According to r²SCAN, V2W3Al (C2/m) has a permittivity at 633 nm (ε1) of 1.9 and a permittivity at 633 nm (ε2) of 28. At the r2SCAN+U level, Y2ZnMnO6 (P21/c) shows an electrons per atom (filled shells, Y 4d) of 1.2, a band centre from the valence band top (filled shells, Y 4d) of -2.81 eV, an electrons per atom (filled shells, Zn 3d) of 9.9, a band centre from the valence band top (filled shells, Zn 3d) of -4.37 eV, an electrons per atom (filled shells, Mn 3d) of 4.8 and a band centre from the valence band top (filled shells, Mn 3d) of -3.58 eV. According to r²SCAN, stannite copper magnesium tin sulfide has a shear modulus of 26.5 GPa, a Young's modulus of 70.7 GPa, a Poisson ratio of 0.33, a density of 4.01 g/cm³, a hydrostatic bulk modulus of 71.3 GPa and a universal anisotropy index of 1.0. According to r2SCAN+rVV10, C12H17NOZn (P-1) has an electron density of states mass of 4.8 m_e, an effective density of conduction states at 300 K of 2.6e+20 per cm³, a distance to the next conduction band of 0.18 eV, a hole mass of 9.5 m_e, a hole density of states mass of 9.8 m_e and an effective density of valence states at 300 K of 7.7e+20 per cm³. At the r²SCAN level, Ba2InGa4Sn3 (P-4m2) shows a resistivity times mean free path along worst axis of 196 ×10⁻¹⁶ Ω m². According to r2SCAN+SOC, C5H5NICl (P21/m) has a r2SCAN gap with the coupling of 2.16 eV. At the r²SCAN level, Mn3Co2RuAs3 (Amm2) shows a field gradient Vzz (Co) of -2.98 ×10²¹ V/m², a field gradient's asymmetry (Co) of 0.45, a quadrupole coupling size (Co) of 30.3 MHz, a highest NQR line (Co) of 6.35 MHz, a field gradient Vzz (Ru) of 1.17 ×10²¹ V/m² and a field gradient's asymmetry (Ru) of 0.31. At the r²SCAN level, Ba2InSn6 (P-3m1) shows a calculated band gap with spin-orbit coupling of 0.00 eV. According to r²SCAN, CsRb(O2)2 (C2/m) has a magnetisation of 0.18 T. At the r²SCAN level, RhAu2Sn4 (C2/m) shows a states at the Fermi level per eV per atom of its element (Rh 4d) of 0.40, a states at the Fermi level per eV per atom of its element (Au 5d) of 0.080, a states at the Fermi level per eV per atom of its element (Sn 5s) of 0.063 and a states at the Fermi level per eV per atom of its element (Sn 5p) of 0.38. At the r²SCAN level, VGe2 (P6222) shows a magnetisation of 0.11 T and a spin polarisation at Fermi level of 34 %. According to r²SCAN, Y4AgZn3 (R-3m) has a states at the Fermi level of 0.76 per eV per atom.